First-principles data

Formula  Functional  Entropy of the singlet transition state relative to the separated reactants at 298 K and 1 bar [J/(mol K)]  ΔE_ZPE (singlet TS minus separated reactants) [kJ mol⁻¹]
gas-phase protolysis Ru(C2H5)Cp(CO)2 + HN(CH3)2 → Ru(N(CH3)2)Cp(CO)2 + C2H6  ωB97X-D3(BJ)  -177.6  -11.7